Calculated properties

| compound | space group | system | theory | result | experiment |
|---|---|---|---|---|---|
| CoFe | Imma | - | DFT (PBEsol) | density of states within about 0.2 eV of the Fermi level 0.708 states/eV per atom; mean Fermi velocity 3.734 10⁵ m/s; spin polarisation near the Fermi level -58.64 %; largest spin moment on one atom 2.592 μB | CoFe (Pm-3m): ordered moment 2.9 μB (for Fe, ordered alloy, neutron diffraction and magnetometer) |
| rhombohedral Al4NAsSb2 | #160 | with the lattice vectors of Ga4NAsSb2 | DFT (r2SCAN) | density of states within about 0.2 eV of the Fermi level 0.143 states/eV per atom | - |